Calculations on a perovskite cell of 8 BaTiO3 units with 3 of its titanium atoms replaced by tin (SG Cm, 1 SQS, stress = 0, pseudocubic a ≤ b ≤ c) with r2SCAN+rVV10 (remark: this method missed its lab check) yield a soft-mode fraction of the ionic dielectric constant along a of 0.25.
With r2SCAN-D4//ωB97X-D3(BJ), we obtain for the product complex of the gas-phase ligand exchange WOF4 + Al(N(CH3)2)3 → WO(N(CH3)2)F3 + Al(N(CH3)2)2F (S = 0) (remark: not checked against measurements) a 298 K enthalpy referenced to the isolated reactants of -218.1 kJ mol⁻¹.
With HISS, we obtain for an O vacancy with 2 N in place of 2 O beside it near the interface of SiO2 on the polar faces of GaN (0.7 Å into amorphous SiO2 from interface 1 (Ga face, (0001), of GaN)) (remark: one site in one model; a metastable level in HSE06; involves a charge at which two N have bonded as N2 or its anion; the defect moves or rebonds away from this site; includes a wider rearrangement of the stack; its depth differs with its charge; the same calculation in HSE06 missed its lab check) a Fermi level position above the GaN VBM where the stable charge state changes between +3 and +2 of 2.04 eV.
Calculations on the (Mg_Ag–V_Ag) defect complex in Ag (in the lowest-energy configuration along its migration path) with RPBE (remark: the same calculation in PBEsol missed its lab check) yield a P_min, lowest principal value of the elastic dipole tensor P_ij (P > 0 for expansion) of -2.3 eV, an intermediate principal elastic dipole component (sign convention: positive = expansive) of -2.1 eV and an elastic dipole tensor, max. principal value (> 0 for expansion) of -2.1 eV.
Calculations on Sn on Si's site next to Sn on Si's site in alpha-quartz SiO2 [P3221] (charge -1, spin 1/2, about C1 symmetry, nucleus: Sn with 4 O at 1.94 to 2.03 Å, part of the defect, 2.03 Å from the atom with the most spin) with DD-PBE0 on HSE06 geometries (remark: a lower, rearranged state exists) yield an atomic spin population (Voronoi partitioning) of 0.243 electrons.
Calculations on a Rh_Hf center in ordered Hf0.5Zr0.5O2 [Pc] (polar orthorhombic phase, Hf and Zr in alternate (001) planes, charge 0, spin 1/2, about C1 symmetry, nucleus: Zr with 7 O at 2.08 to 2.30 Å, 3.65 Å from the atom with the most spin) with HSE (remark: hardly checked against measurements for such a metal; the isotropic part lacks core polarization) yield a ⁹¹Zr dipolar hyperfine term T (A∥ = a_iso + 2T) of -1.56 MHz.
Calculations on WCl5* → WCl4* + Cl* on the Si-terminated tetragonal WSi2(112) surface with 4.8 CH3/nm² preadsorbed (periodic surface cell of 1.24 square nanometres) with harmonic transition-state theory on rev-vdW-DF2 (remark: this method missed its lab check on clean surfaces' barriers; the surface itself rearranges; the layer rearranges into a higher form than its reference, and a lower one may exist; getting through the layer probably has a higher barrier; may be too fast, as any rise to the separated fragments isn't counted) yield a log10 of the unblocked reaction probability per gas-surface encounter at 300 °C (no blocking by the layer) of -7.2.
Calculations on the reaction [Ag(C3H2O4)(H2O)2]⁻(aq) ⇌ [Ag(C3H2O4)(OH)]²⁻(aq) + H2O + H⁺(aq) (ligand, in any protonation state: malonate) with ωB97M-V/SMD//B3LYP-D4 with no outer waters and a literature proton hydration energy (remark: this method missed its lab check; the method's mean absolute error on like measurements is 4.1 log units) yield a pK_a at 25 °C of 11.3 and a standard Gibbs free energy change for the reaction at 25 °C of 64.3 kJ mol⁻¹.